Calculated properties

Crystal  Space group  Method  Result
Sc₄CoIr  C2/c  DFT (r2SCAN)  magnitude of the Sc spin magnetic moment with spin-orbit coupling 0.15 μB; magnitude of the Co spin magnetic moment with spin-orbit coupling 0.48 μB
MoMnCo₄  F4̄3m  DFT (r2SCAN)  nearest-neighbour Co–Co distance 2.32 Å; Mn–Co nearest-neighbor distance 2.74 Å; Mo–Co nearest-neighbor distance 2.74 Å
BaGaBi  P3m1  r2SCAN+rVV10  electron effective mass m* 0.31 m_e
PdRuF₆  R3̄  DFT (r2SCAN)  electron effective mass in the ab plane 6.2 m_e; electron effective mass along the c axis 12 m_e